DFT results

DFT-r2SCAN predicts that boron substituting for oxygen in lanthanum bismuth oxide (La3BiO) (R-3m, no. 166) (1-in-7 replacement) has an energy of substitution of 5.6 eV.